First-principles data

r2SCAN gives TaTiRu₃Co₃ (space group P4̄m2, tetragonal) a ΔHf of -0.13 eV/atom. LDA gives La₆BiSe₈ (space group Fm3̄m, cubic) a ΔHf of -1.72 eV/atom.